Calculated properties

Task: estimate the HSE result for Zn on Al's site next to a vacancy of O in α-Al2O3 (R-3c) (charge +2, spin 1/2, about C1 symmetry, nucleus: O with 4 Al at 1.86 to 1.98 Å, 5.9 Å from the atom with the most spin).
Answer: isotropic hyperfine parameter a for ¹⁷O -4.20 MHz, anisotropic ¹⁷O hyperfine coupling constant b (A∥ = a + 2b) -4.75 MHz, ¹⁷O quadrupole coupling constant 2.30 MHz, asymmetry parameter η 0.38, spin-up minus spin-down electron count in the atom's Voronoi cell 0.027 electrons and l = 0 projected spin population in the atom's PAW sphere 0.001 electrons

Task: estimate the HSE result for the fluorine–niobium complex (F_i–Nb_Hf) in baddeleyite-type HfO2 (charge -1, spin 1/2, about C1 symmetry, nucleus: O with 3 Hf at 2.16 to 2.28 Å and 1 Nb at 2.18 Å, 2.18 Å from the atom with the most spin).
Answer: isotropic hyperfine parameter a for ¹⁷O 0.70 MHz, anisotropic ¹⁷O hyperfine coupling constant b (A∥ = a + 2b) -4.14 MHz, ¹⁷O quadrupole coupling constant -0.98 MHz, asymmetry parameter η 0.51, spin-up minus spin-down electron count in the atom's Voronoi cell 0.035 electrons and local p-channel spin population (PAW-sphere projection) 0.010 electrons